Simulation summary

PBEsol on r²SCAN+rVV10 geometries gives a 180° wall with an (010) wall plane in the polar o-phase (Pca2_1) of Hf0.857Y0.071Nb0.071O2 (tetragonal distortion of opposite sign in the two domains, polar layers at the same height, Pbca locally, 1 random configuration, cell size 168 sites) (remark: not checked against measurements) an areal energy density of the domain wall of -37 mJ/m² and a mean energy barrier for flat domain-wall motion by one step, with O passing through the cation plane of 265 mJ/m².

LDA on r²SCAN+rVV10 geometries predicts that the 180° domain wall on (10-10) in wurtzite Ga0.833La0.167N (the zigzag inversion boundary IDB*, one random arrangement of 216 sites) (remark: not checked against measurements) has an areal energy density of the domain wall of 218 mJ/m² and a mean barrier for uniform one-step translation of the domain wall without kinks or nuclei of 483 mJ/m².